Compound; Symmetry; Case; Functional; Remark; Result
monoclinic HfO2; P21/c; C on O's site next to interstitial H, on the O site with 3 Hf neighbours at a mean 2.08 Å, net spin 0 μB at charge +3 and 1 μB at charge +2, in a metastable form at charge +2; hybrid DFT (HSE06); "it has rearranged away from the named sites; one charge is never the lowest (negative U); such values missed their lab check"; "E_rel (q = +3, from the q = +2 geometry) 1.21 eV; Huang–Rhys factor for lattice relaxation after the charge-state change +2 → +3, evaluated in charge state +3 40; effective mode energy in charge state +3, one-dimensional +3/+2 configuration coordinate 25 meV; effective mode energy in charge state +2, one-dimensional +3/+2 configuration coordinate 26 meV"
wurtzite GaN; -; vacant gallium site neighboring boron on the gallium site, net spin 2 μB at charge +1 and 3 μB at charge 0; DFT (r2SCAN); "the same atoms are lower as another defect; may be a broken-symmetry spin state; the spin is unsure; such values missed their lab check"; "E_rel (q = +1, from the q = 0 geometry) 0.30 eV; Huang–Rhys factor for lattice relaxation after the charge-state change 0 → +1, evaluated in charge state +1 6.9; effective mode energy in charge state +1, one-dimensional +1/0 configuration coordinate 30 meV; E_rel (q = 0, from the q = +1 geometry) 0.31 eV; Huang–Rhys factor for lattice relaxation after the charge-state change +1 → 0, evaluated in charge state 0 7.1; effective mode energy in charge state 0, one-dimensional +1/0 configuration coordinate 31 meV"
α-quartz SiO2; -; interstitial hydrogen neighboring gallium on the silicon site, net spin 0 μB at charge 0 and 1 μB at charge -1; DFT (r2SCAN); "it has rearranged away from the named sites; one charge is never the lowest (negative U); from an extrapolated curve; such values missed their lab check"; E_rel (q = -1, from the q = 0 geometry) 2.49 eV
4H-SiC; P63mc; interstitial Ni, net spin 1 μB at charge +1 and 0 μB at charge 0; HISS; such values missed their lab check; "E_rel (q = +1, from the q = 0 geometry) 0.44 eV; Huang–Rhys factor for lattice relaxation after the charge-state change 0 → +1, evaluated in charge state +1 8.8; effective mode energy in charge state +1, one-dimensional +1/0 configuration coordinate 43 meV; E_rel (q = 0, from the q = +1 geometry) 0.48 eV; Huang–Rhys factor for lattice relaxation after the charge-state change +1 → 0, evaluated in charge state 0 9.0; effective mode energy in charge state 0, one-dimensional +1/0 configuration coordinate 47 meV"